When ZnCu2Ti2 (No. 139) is calculated with r²SCAN, the Ti 3d partial density of states at the Fermi level per eV per Ti atom is 0.52, the Cu 3d partial density of states at the Fermi level per eV per Cu atom is 0.069 and the Zn 3d partial density of states at the Fermi level per eV per Zn atom is 0.006.

When Zn2Ti3N (No. 213) is calculated with r²SCAN, the Ti 3d partial density of states at the Fermi level per eV per Ti atom is 1.26, the Zn 3d partial density of states at the Fermi level per eV per Zn atom is 0.027 and the N 2p partial density of states at the Fermi level per eV per N atom is 0.050.

We ran r²SCAN on GaNb4C2 (No. 63) and found that its Nb 4d partial density of states at the Fermi level per eV per Nb atom is 0.64, its Ga 4s partial density of states at the Fermi level per eV per Ga atom is 0.010, its Ga 4p partial density of states at the Fermi level per eV per Ga atom is 0.13 and its C 2p partial density of states at the Fermi level per eV per C atom is 0.083.

When CaAu3Ga4 (P4/mmm) is calculated with r²SCAN, the Ca 3d partial density of states at the Fermi level per eV per Ca atom is 0.29, the Au 5d partial density of states at the Fermi level per eV per Au atom is 0.085, the Ga 4s partial density of states at the Fermi level per eV per Ga atom is 0.076 and the Ga 4p partial density of states at the Fermi level per eV per Ga atom is 0.35.

We ran r²SCAN on Sn2Mg5 (No. 63) and found that its Sn 5s partial density of states at the Fermi level per eV per Sn atom is 0.022 and its Sn 5p partial density of states at the Fermi level per eV per Sn atom is 0.67.

When Mn2Th2Si2C (No. 12) is calculated with r²SCAN, the Th 6d partial density of states at the Fermi level per eV per Th atom is 0.63, the Th 5f partial density of states at the Fermi level per eV per Th atom is 0.22, the Mn 3d partial density of states at the Fermi level per eV per Mn atom is 0.75, the Si 3p partial density of states at the Fermi level per eV per Si atom is 0.17 and the C 2p partial density of states at the Fermi level per eV per C atom is 0.12.

We ran r²SCAN on YRhZn2 (Cmcm) and found that its Y 4d partial density of states at the Fermi level per eV per Y atom is 0.80, its Rh 4d partial density of states at the Fermi level per eV per Rh atom is 0.46 and its Zn 3d partial density of states at the Fermi level per eV per Zn atom is 0.012.

We ran r²SCAN on Zn4Ag2Cu3 (No. 12) and found that its Cu 3d partial density of states at the Fermi level per eV per Cu atom is 0.075, its Ag 4d partial density of states at the Fermi level per eV per Ag atom is 0.042 and its Zn 3d partial density of states at the Fermi level per eV per Zn atom is 0.005.

When In8Ni3La3 (No. 12) is calculated with r²SCAN, the La 5d partial density of states at the Fermi level per eV per La atom is 0.74, the La 4f partial density of states at the Fermi level per eV per La atom is 0.095, the Ni 3d partial density of states at the Fermi level per eV per Ni atom is 0.58, the In 5s partial density of states at the Fermi level per eV per In atom is 0.041 and the In 5p partial density of states at the Fermi level per eV per In atom is 0.30.

We ran r²SCAN on NbTiCP (No. 186) and found that its Ti 3d partial density of states at the Fermi level per eV per Ti atom is 0.32, its Nb 4d partial density of states at the Fermi level per eV per Nb atom is 0.36, its C 2p partial density of states at the Fermi level per eV per C atom is 0.034 and its P 3p partial density of states at the Fermi level per eV per P atom is 0.048.

We ran r²SCAN+rVV10 on La7GeP5 (No. 63) and found that its La 5d partial density of states at the Fermi level per eV per La atom is 0.35, its La 4f partial density of states at the Fermi level per eV per La atom is 0.029, its Ge 4s partial density of states at the Fermi level per eV per Ge atom is 0.005, its Ge 4p partial density of states at the Fermi level per eV per Ge atom is 0.13 and its P 3p partial density of states at the Fermi level per eV per P atom is 0.041.

We ran r²SCAN+rVV10 on La2SbS (No. 164) and found that its La 5d partial density of states at the Fermi level per eV per La atom is 0.61, its La 4f partial density of states at the Fermi level per eV per La atom is 0.12, its Sb 5s partial density of states at the Fermi level per eV per Sb atom is 0.002, its Sb 5p partial density of states at the Fermi level per eV per Sb atom is 0.084 and its S 3p partial density of states at the Fermi level per eV per S atom is 0.061.

We ran r²SCAN on Eu2VO7C (No. 2) and found that its Eu 5d partial density of states at the Fermi level per eV per Eu atom is 0.024, its Eu 4f partial density of states at the Fermi level per eV per Eu atom is 4.90, its V 3d partial density of states at the Fermi level per eV per V atom is 0.055, its C 2p partial density of states at the Fermi level per eV per C atom is 0.009 and its O 2p partial density of states at the Fermi level per eV per O atom is 0.042.

We ran r²SCAN+rVV10 on Rb3CaCe2S6 (C2/m) and found that its Ca 3d partial density of states at the Fermi level per eV per Ca atom is 0.007, its Ce 5d partial density of states at the Fermi level per eV per Ce atom is 0.004, its Ce 4f partial density of states at the Fermi level per eV per Ce atom is 5.35 and its S 3p partial density of states at the Fermi level per eV per S atom is 0.003.

When Ir3Sc5 (No. 12) is calculated with r²SCAN, the Sc 3d partial density of states at the Fermi level per eV per Sc atom is 0.71 and the Ir 5d partial density of states at the Fermi level per eV per Ir atom is 0.17.

When AlGaPtRu (No. 47) is calculated with r²SCAN, the Ru 4d partial density of states at the Fermi level per eV per Ru atom is 0.34, the Pt 5d partial density of states at the Fermi level per eV per Pt atom is 0.096, the Ga 4s partial density of states at the Fermi level per eV per Ga atom is 0.012, the Ga 4p partial density of states at the Fermi level per eV per Ga atom is 0.096 and the Al 3p partial density of states at the Fermi level per eV per Al atom is 0.093.